First-principles data

MgS2O6F2 (P-3) was studied in r2SCAN+rVV10, where its 1D u_rms(Mg) at 0 K equals 0.055 Å, its 1D u_rms(S) at 0 K equals 0.046 Å, its 1D u_rms(O) at 0 K equals 0.066 Å and its 1D u_rms(F) at 0 K equals 0.070 Å.

Tl2SiF6 (Fm-3m) was studied in DFT-r2SCAN, where its 1D u_rms(Tl) at 0 K equals 0.047 Å, its 1D u_rms(Si) at 0 K equals 0.052 Å and its 1D u_rms(F) at 0 K equals 0.074 Å.

Within DFT-r2SCAN, LiScSe2 (R-3m) is found to have a 1D u_rms(Li) at 0 K of 0.113 Å, a 1D u_rms(Sc) at 0 K of 0.048 Å and a 1D u_rms(Se) at 0 K of 0.042 Å.

Sr₂FeCrAsO₃ (No. 129) was studied in DFT-r2SCAN, where its 1D u_rms(Sr) at 0 K equals 0.039 Å, its 1D u_rms(Fe) at 0 K equals 0.043 Å, its 1D u_rms(Cr) at 0 K equals 0.037 Å, its 1D u_rms(As) at 0 K equals 0.040 Å and its 1D u_rms(O) at 0 K equals 0.059 Å.

Within r2SCAN+U, CoSc2O4 (Fd-3m) is found to have a 1D u_rms(Co) at 0 K of 0.041 Å, a 1D u_rms(Sc) at 0 K of 0.041 Å and a 1D u_rms(O) at 0 K of 0.053 Å.

Within DFT-r2SCAN, K₂Zn(SeO₃)₂ (No. 166) is found to have a 1D u_rms(K) at 0 K of 0.063 Å, a 1D u_rms(Zn) at 0 K of 0.045 Å, a 1D u_rms(Se) at 0 K of 0.039 Å and a 1D u_rms(O) at 0 K of 0.066 Å.

Within DFT-r2SCAN, Ba7Pt(BO3)6 (R-3) is found to have a 1D u_rms(Ba) at 0 K of 0.039 Å, a 1D u_rms(Pt) at 0 K of 0.027 Å, a 1D u_rms(B) at 0 K of 0.054 Å and a 1D u_rms(O) at 0 K of 0.061 Å.

Within r2SCAN+rVV10, Li₂B₂O₄(OH)₄ (No. 14) is found to have a 1D u_rms(Li) at 0 K of 0.086 Å, a 1D u_rms(H) at 0 K of 0.132 Å, a 1D u_rms(B) at 0 K of 0.055 Å and a 1D u_rms(O) at 0 K of 0.059 Å.

Within r2SCAN+rVV10, LiCaBi (No. 62) is found to have a 1D u_rms(Li) at 0 K of 0.093 Å, a 1D u_rms(Ca) at 0 K of 0.056 Å and a 1D u_rms(Bi) at 0 K of 0.036 Å.

SrCaSe2 (R-3m) was studied in r2SCAN+rVV10, where its 1D u_rms(Sr) at 0 K equals 0.042 Å, its 1D u_rms(Ca) at 0 K equals 0.052 Å and its 1D u_rms(Se) at 0 K equals 0.043 Å.

Within DFT-r2SCAN, Gd₃CdAlS₇ (No. 173) is found to have a 1D u_rms(Gd) at 0 K of 0.037 Å, a 1D u_rms(Cd) at 0 K of 0.041 Å, a 1D u_rms(Al) at 0 K of 0.051 Å and a 1D u_rms(S) at 0 K of 0.052 Å.

Within DFT-r2SCAN, SmCrS₃ (No. 62) is found to have a 1D u_rms(Sm) at 0 K of 0.035 Å, a 1D u_rms(Cr) at 0 K of 0.041 Å and a 1D u_rms(S) at 0 K of 0.048 Å.

Within DFT-r2SCAN, Y₂TeO₆ (No. 14) is found to have a 1D u_rms(Y) at 0 K of 0.036 Å, a 1D u_rms(Te) at 0 K of 0.029 Å and a 1D u_rms(O) at 0 K of 0.056 Å.

Within DFT-r2SCAN, PbCl2-type ThS₂ (No. 62) is found to have a 1D u_rms(Th) at 0 K of 0.031 Å and a 1D u_rms(S) at 0 K of 0.051 Å.

Within DFT-r2SCAN, CuRhO₂ (No. 194) is found to have a 1D u_rms(Cu) at 0 K of 0.049 Å, a 1D u_rms(Rh) at 0 K of 0.029 Å and a 1D u_rms(O) at 0 K of 0.049 Å.

Within DFT-r2SCAN, Cs₃GdSb₂O₆ (No. 164) is found to have a 1D u_rms(Cs) at 0 K of 0.044 Å, a 1D u_rms(Gd) at 0 K of 0.033 Å, a 1D u_rms(Sb) at 0 K of 0.035 Å and a 1D u_rms(O) at 0 K of 0.067 Å.